Simulation summary

[r2SCAN on r2SCAN+rVV10 geometries] freestanding HfO2 membrane with (001) faces and 12 cation layers, derived from the monoclinic P21/c polymorph, clean slab (remark: not checked against measurements): surface energy σ (mean of both faces) = 1.77 J/m^2, energy difference E − Em (m: bulk monoclinic P21/c phase) = 243.2 meV per cation, absolute electrostatic potential energy difference between the vacuum regions on either side of the slab = 0.00 eV
[r2SCAN on r2SCAN+rVV10 geometries] slab model of the tetragonal ZrO2 (112) surface (P42/nmc, free-standing, 8 cation layers), 3 O replaced with 3 NH per face per 37 Å² surface unit cell, indices based on a 3.6 × 3.6 × 5.2 Å unit cell (remark: not checked against measurements): surface energy σ (mean of both faces, relative to the crystal and free NH3 and H2O at 0 K) = 2.87 J/m^2, E_rel w.r.t. bulk monoclinic P21/c, NH3(g) and H2O(g) at 0 K = 906.9 meV per cation, energy of the parent bulk crystal relative to the bulk monoclinic (P21/c) phase = 79.8 meV per cation, ΔE_rxn of the bare slab with NH3, evolving H2O, per O exchanged for NH (negative if exothermic) = 0.889 eV